Crystal, Space group, Method, Result, measured
MgZn4S5, P3m1, HSE06, computed minimum direct band gap 3.50 eV, -
LiTlSnO4, Pmc21, HSE06, computed minimum direct band gap 2.41 eV; calculated density 7.40 g/cm³; energy above the convex hull of competing phases 23 meV/atom, -
SrPbO2, P21/m, HSE06, computed minimum direct band gap 3.42 eV, -
cesium lanthanum telluride (CsLaTe2), R-3m, HSE06, computed minimum direct band gap 2.73 eV, -
rooseveltite (BiAsO4), -, HSE06, computed minimum direct band gap 4.97 eV; computed energy gap including spin-orbit interaction 4.31 eV; calculated density 7.04 g/cm³; energy above the convex hull of competing phases 10 meV/atom, "density 6.86 g/cm³ (rooseveltite, monazite type)"
Cl2 Pd1 Te1, P-1, HSE06, computed minimum direct band gap 1.84 eV, -
ordered Sn0.25Si0.75, P-4m2, r²SCAN+rVV10, computed minimum direct band gap 0.65 eV, -
silver zinc gallium oxide (AgZn2GaO4), I-42m, HSE06, computed minimum direct band gap 1.91 eV, -
sodium titanium oxide (Na4TiO4), P-1, HSE06, computed minimum direct band gap 5.01 eV, -
alpha-CaZn2(PO4)2, -, HSE06, computed minimum direct band gap 5.87 eV; calculated density 3.56 g/cm³; energy above the convex hull of competing phases -16 meV/atom, -
Ge1 K1 Se3 Tl1, C2/m, HSE06, computed minimum direct band gap 2.17 eV, -
chalcopyrite LiInTe2, -, HSE06, computed minimum direct band gap 2.24 eV, "band gap 1.5 eV (tetragonal, direct)"
zinc-blende CdS, F-43m, HSE06, computed minimum direct band gap 2.10 eV; calculated density 4.70 g/cm³; energy above the convex hull of competing phases -429 meV/atom, "band gap 2.44 eV (cubic, 0 K value), density 4.82 g/cm³ (cubic)"
ordered AlSb0.5P0.5, I-42d, HSEsol, computed minimum direct band gap 1.71 eV; calculated density 3.57 g/cm³; energy above the convex hull of competing phases 34 meV/atom, -
MgHg4Te5, I-4, HSE06, computed minimum direct band gap 0.58 eV; computed energy gap including spin-orbit interaction 0.29 eV; calculated density 6.95 g/cm³; energy above the convex hull of competing phases 7 meV/atom, -
alpha-Bi2O2(SeO3), -, HSE06, computed minimum direct band gap 4.23 eV; computed energy gap including spin-orbit interaction 3.72 eV, -